Computed values

triclinic K$_{2}$N$_{2}$O$_{5}$ (P1) by DFT (r2SCAN) → lattice constant a 4.494 Å, lattice constant b 5.190 Å, lattice constant c 6.699 Å
tetragonal NbO$_{6}$Pb$_{2}$Ti (P4/mmm), substitutional Hf on the Ti site, on 1 of 4 sublattice sites by DFT (r2SCAN) → lattice constant a 4.026 Å, lattice constant c 8.045 Å, mean distance from the doped site to its 6 nearest neighbours 2.062 Å, change in volume per atom 1.810 %
hexagonal CuGdGe (P6$_{3}$/mmc), substitutional Sn on the Ge site, on 1 of 8 sublattice sites by DFT (PBEsol) → lattice constant a 4.225 Å, lattice constant c 7.477 Å, mean distance from the doped site to its 3 nearest neighbours 2.529 Å, change in volume per atom 1.821 %
CsCl-type PdMg (Pm-3m) by DFT (r2SCAN) → lattice constant a 3.152 Å, density 6.930 g/cm³, mean distance to the nearest neighbour 2.730 Å, mean distance from Mg to its 8 nearest neighbours 2.730 Å [lab value: a = 3.12 Å (B2)]
MoNi2Cu (P4/mmm) by DFT (r2SCAN) → lattice constant a 2.607 Å, lattice constant c 7.019 Å, density 9.642 g/cm³, mean distance to the nearest neighbour 2.513 Å, shortest distance between two atoms 2.482 Å
wurtzite BeO (P63mc), Ni substituting for Be, 1 in 36 by DFT (r2SCAN) → lattice constant a 2.709 Å, lattice constant c 4.388 Å, mean distance from the doped site to its 4 nearest neighbours 1.877 Å, change in volume per atom 1.775 %
1T-SiTe2 (P-3m1), Al substituting for Si, 6.25% Al by r²SCAN+D3(BJ) → lattice constant a 3.786 Å, lattice constant c 6.744 Å, mean distance from the doped site to its 6 nearest neighbours 2.762 Å, change in volume per atom 0.025 %
trigonal Na$_{2}$S$_{3}$SeTa$_{2}$ (P3m1) by DFT (PBEsol) → lattice constant a 3.390 Å, lattice constant c 14.41 Å, density 6.749 g/cm³, mean distance to the nearest neighbour 2.573 Å, shortest distance between two atoms 2.483 Å
rhombohedral SSeSnZn (R3m) by rev-vdW-DF2 → lattice constant a 3.893 Å, lattice constant c 23.87 Å, density 4.694 g/cm³, mean distance to the nearest neighbour 2.505 Å, mean spacing of the layers 7.956 Å
Pd5Cu2Sb (Fmmm), Bi substituting for Sb, 1 in 4 by DFT (r2SCAN) → lattice constant a 9.270 Å, lattice constant b 9.281 Å, lattice constant c 11.32 Å, mean distance from the doped site to its 10 nearest neighbours 2.797 Å, change in volume per atom 0.897 %
triclinic HfO$_{10}$Y$_{4}$Zr (P$\bar{1}$), substitutional N on the O site (site 4 of 5), on 1 of 20 sublattice sites by DFT (r2SCAN) → lattice constant a 5.502 Å, lattice constant b 6.520 Å, lattice constant c 7.625 Å, mean distance from the doped site to its 3 nearest neighbours 2.238 Å, change in volume per atom 0.528 %
V3Mo5 (Im-3m) by DFT (r2SCAN) → lattice constant a 6.166 Å
rhombohedral CoIr$_{2}$Zn (R3m) by DFT (PBEsol) → lattice constant a 2.690 Å, lattice constant c 25.08 Å, density 16.12 g/cm³, mean distance to the nearest neighbour 2.578 Å, shortest distance between two atoms 2.553 Å
6H-ZnS (P63mc), Ge substituting for Zn (site 2 of 3), 1 in 18 by hybrid DFT (HSE06) → lattice constant a 3.856 Å, lattice constant c 18.97 Å, mean distance from the doped site to its 4 nearest neighbours 2.581 Å, change in volume per atom 1.957 %
rhombohedral FeLa$_{2}$LiO$_{6}$ (R$\bar{3}$), substitutional Ir on the Fe site, on 1 of 4 sublattice sites by DFT (r2SCAN) (remark: not the ground state) → lattice constant a 5.492 Å, lattice constant c 13.14 Å, mean distance from the doped site to its 6 nearest neighbours 1.947 Å, change in volume per atom 2.075 %
LaPd2O4 (I41/a) by DFT (r2SCAN) → lattice constant a 5.932 Å, lattice constant c 10.31 Å
monoclinic MgScZn$_{3}$ (P2$_{1}$/m) by DFT (r2SCAN) → lattice constant a 3.172 Å, lattice constant b 4.342 Å, lattice constant c 12.70 Å
β-BW by DFT (r2SCAN) → lattice constant a 3.161 Å, lattice constant b 8.450 Å, lattice constant c 3.098 Å, density 15.62 g/cm³, mean distance to the nearest neighbour 2.094 Å, shortest distance between two atoms 1.865 Å [lab value: a = 3.19 Å (oC8, on the paper's own axes), density = 16 g/cm³ (β)]
BaPtAuBiSb (P21/m) by DFT (r2SCAN) → lattice constant a 4.962 Å, lattice constant b 4.884 Å, lattice constant c 10.92 Å, density 10.80 g/cm³, mean distance to the nearest neighbour 2.903 Å, β of the conventional cell 91.69 °
trigonal HgO (P3$_{2}$21), substitutional H on the O site, 16.7% H substitution by r²SCAN+D3(BJ) → lattice constant a 3.496 Å, lattice constant c 9.206 Å, mean distance from the doped site to its 2 nearest neighbours 1.805 Å, change in volume per atom -0.518 %
rhombohedral AlF$_{6}$Fe (R$\bar{3}$) by hybrid DFT (HSE06) → lattice constant a 5.160 Å, lattice constant c 12.93 Å
trigonal FeHf$_{6}$Se$_{2}$ (P31m), substitutional P on the Se site, on 1 of 6 sublattice sites by DFT (r2SCAN) → lattice constant a 7.461 Å, lattice constant c 3.450 Å, mean distance from the doped site to its 9 nearest neighbours 2.791 Å, change in volume per atom -0.657 %
orthorhombic Cu$_{3}$Ni$_{4}$Ti (Fmmm), substitutional Ta on the Ti site, on 1 of 4 sublattice sites by DFT (r2SCAN) → lattice constant a 5.181 Å, lattice constant b 5.184 Å, lattice constant c 13.60 Å, mean distance from the doped site to its 12 nearest neighbours 2.551 Å, change in volume per atom 0.760 %
orthorhombic Ge$_{6}$TaTi$_{2}$ (C222) by DFT (r2SCAN) → lattice constant a 4.938 Å, lattice constant b 8.539 Å, lattice constant c 6.759 Å, density 8.302 g/cm³, mean distance to the nearest neighbour 2.654 Å, shortest distance between two atoms 2.641 Å